## amorphous In2O3 (a-In2O3), O atom (bonded to 4 In at 2.10 to 2.49 Å) (the higher in coupling of 2 such), defect-free, quenched sample 6
HSE06 on r2SCAN geometries results
remark: such values missed their lab check; a learned potential made the glass
electric quadrupole coupling constant C_Q of the O-17 nucleus: 3.61 MHz

## amorphous multicomponent oxide with In, Ga and Zn cations in a mole ratio of 3:1:1, O atom (bonded to 2 In and 1 Ga; 3.46 Å from the defect) at interstitial H (charge -1; as a hydroxyl; nearest metals Ga at 2.4 Å, Ga at 2.4 Å, In at 3.0 Å, In at 3.0 Å and Zn at 3.3 Å)
r²SCAN results
remark: such values missed their lab check; a learned potential made the glass; metals trap two of the electrons, and in HSE06 such forms are almost never as stable as charge +1; includes a lasting rearrangement of the glass
electric quadrupole coupling constant C_Q of the O-17 nucleus: 2.62 MHz
asymmetry parameter of the nuclear quadrupole interaction: 0.42

## a-InZnO (In:Zn = 1:5), O atom (bonded to 2 In and 2 Zn; 3.23 Å from the defect) at an O vacancy holding one H (charge +1; as H on metal; the missing O was bonded to 1 In and 3 Zn; nearest metals Zn at 2.1 Å, Zn at 2.2 Å, Zn at 2.4 Å, In at 2.4 Å and Zn at 3.1 Å)
HSE06 on r2SCAN geometries results
remark: such values missed their lab check; a learned potential made the glass; the sign means little, as η is near 1
electric quadrupole coupling constant C_Q of the O-17 nucleus: 4.50 MHz

## a-GaZnO (Ga:Zn = 2:1), O atom (bonded to 2 Ga and 1 Zn at 1.82 to 1.95 Å), defect-free, quenched sample 4
r²SCAN results
remark: such values missed their lab check; a learned potential made the glass
electric quadrupole coupling constant C_Q of the O-17 nucleus: 5.69 MHz
asymmetry parameter of the nuclear quadrupole interaction: 0.38

## amorphous InGaZnO4 (a-InGaZnO4), O atom (bonded to 3 In and 1 Ga; 3.07 Å from the defect) at an O vacancy holding two H (charge 0; as one H on metal and a hydroxyl; the missing O was bonded to 3 In; nearest metals In at 2.0 Å, In at 2.2 Å, In at 2.3 Å, Zn at 3.0 Å and In at 3.2 Å)
HSE06 on r2SCAN geometries results
remark: such values missed their lab check; a learned potential made the glass; includes a lasting rearrangement of the glass
electric quadrupole coupling constant C_Q of the O-17 nucleus: 2.94 MHz

## amorphous In-Ga-Zn oxide (In:Ga:Zn = 5:1:6), O atom (bonded to 2 In and 1 Zn at 1.95 to 2.11 Å), defect-free, quenched sample 6
HSE06 on r2SCAN geometries results
remark: such values missed their lab check; a learned potential made the glass
electric quadrupole coupling constant C_Q of the O-17 nucleus: -5.38 MHz

## a-InGaO (In:Ga = 3:1), O atom (neighbours Ga at 1.88 Å (which has 6 O), In at 2.20 Å (5 O), In at 2.25 Å (6 O), In at 2.26 Å (6 O); 2.52 Å from the defect) at interstitial H (charge -1; as H on metal; nearest metals In at 1.8 Å, In at 1.9 Å, In at 3.0 Å, In at 3.1 Å and In at 3.1 Å)
r²SCAN results
remark: such values missed their lab check; a learned potential made the glass; usually not the lowest form at this charge
electric quadrupole coupling constant C_Q of the O-17 nucleus: -3.04 MHz
asymmetry parameter of the nuclear quadrupole interaction: 0.67

## amorphous In-Ga-Zn oxide (In:Ga:Zn = 1:4:1), O atom (bonded to 2 Ga and 1 Zn; to 1 In, 1 Ga and 1 Zn without the defect; 2.60 Å from the defect) at interstitial H (charge -1; as H on metal; nearest metals Zn at 1.8 Å, In at 1.9 Å, Ga at 2.9 Å, Zn at 2.9 Å and In at 3.1 Å)
HSE06 on r2SCAN geometries results
remark: such values missed their lab check; a learned potential made the glass; usually not the lowest form at this charge; the sign means little, as η is near 1
electric quadrupole coupling constant C_Q of the O-17 nucleus: 4.91 MHz

## amorphous multicomponent oxide with In, Ga and Zn cations in a mole ratio of 2:3:1, O atom (bonded to 2 In and 2 Ga at 1.86 to 2.23 Å), defect-free, quenched sample 4
HSE06 on r2SCAN geometries results
remark: such values missed their lab check; a learned potential made the glass; the sign means little, as η is near 1
electric quadrupole coupling constant C_Q of the O-17 nucleus: 2.53 MHz

## a-InZnO (In:Zn = 2:1), O atom (bonded to 4 In; 2.93 Å from the defect) at an O vacancy holding two H (charge +2; as one H on metal and a hydroxyl; the missing O was bonded to 4 In; nearest metals In at 1.9 Å, In at 2.4 Å, In at 2.5 Å, In at 2.9 Å and Zn at 3.5 Å)
r²SCAN results
remark: such values missed their lab check; a learned potential made the glass
electric quadrupole coupling constant C_Q of the O-17 nucleus: 2.57 MHz
asymmetry parameter of the nuclear quadrupole interaction: 0.12

## amorphous In-Ga-Zn oxide (In:Ga:Zn = 2:1:2), O atom (bonded to 1 In and 2 Zn; 1.67 Å from the defect) at interstitial H (charge +1; as a hydroxyl; nearest metals Zn at 2.5 Å, Ga at 2.5 Å, Zn at 2.5 Å, In at 2.7 Å and In at 2.7 Å)
r²SCAN results
remark: such values missed their lab check; a learned potential made the glass; includes a lasting rearrangement of the glass
electric quadrupole coupling constant C_Q of the O-17 nucleus: -2.54 MHz
asymmetry parameter of the nuclear quadrupole interaction: 0.75

## a-GaZnO (Ga:Zn = 5:1), O atom (bonded to 3 Ga; 2.82 Å from the defect) at an O vacancy holding one H (charge +1; as H on metal; the missing O was bonded to 3 Ga; nearest metals Ga at 1.7 Å, Ga at 1.8 Å, Ga at 2.6 Å, Ga at 3.3 Å and Ga at 3.4 Å)
r²SCAN results
remark: such values missed their lab check; a learned potential made the glass; includes a lasting rearrangement of the glass
electric quadrupole coupling constant C_Q of the O-17 nucleus: 6.42 MHz
asymmetry parameter of the nuclear quadrupole interaction: 0.06

## a-InZnO (In:Zn = 1:2), O atom (bonded to 3 In and 1 Zn; to 2 In and 2 Zn without the defect; 3.67 Å from the defect) at interstitial H (charge -1; as a hydroxyl; nearest metals Zn at 2.4 Å, Zn at 2.5 Å, Zn at 2.5 Å, Zn at 2.5 Å and In at 3.1 Å)
LAK on r2SCAN geometries results
remark: such values missed their lab check; a learned potential made the glass; it may ionize in a larger cell; metals trap two of the electrons, and in HSE06 such forms are almost never as stable as charge +1; includes a lasting rearrangement of the glass
electric quadrupole coupling constant C_Q of the O-17 nucleus: -1.68 MHz

## a-InZnO (In:Zn = 1:1), O atom (bonded to 1 In and 3 Zn; 2.79 Å from the defect) at an O vacancy holding one H (charge +1; as H on metal; the missing O was bonded to 1 In and 2 Zn; nearest metals Zn at 1.8 Å, Zn at 1.9 Å, In at 2.4 Å, In at 3.4 Å and Zn at 3.5 Å)
LAK on r2SCAN geometries results
remark: such values missed their lab check; a learned potential made the glass
electric quadrupole coupling constant C_Q of the O-17 nucleus: 1.96 MHz

## a-InGaO (In:Ga = 1:1), O atom (bonded to 1 In and 2 Ga at 1.84 to 2.05 Å), defect-free, quenched sample 8
r²SCAN results
remark: such values missed their lab check; a learned potential made the glass
electric quadrupole coupling constant C_Q of the O-17 nucleus: 5.30 MHz
asymmetry parameter of the nuclear quadrupole interaction: 0.22

## amorphous multicomponent oxide with In, Ga and Zn cations in a mole ratio of 10:1:1, O atom (bonded to 4 In; 3.46 Å from the defect) at an O vacancy (charge +2; the missing O was bonded to 2 In and 1 Zn; nearest metals Zn at 1.9 Å, In at 2.2 Å, In at 2.3 Å, In at 3.2 Å and In at 3.5 Å)
HSE06 on r2SCAN geometries results
remark: such values missed their lab check; a learned potential made the glass
electric quadrupole coupling constant C_Q of the O-17 nucleus: 1.71 MHz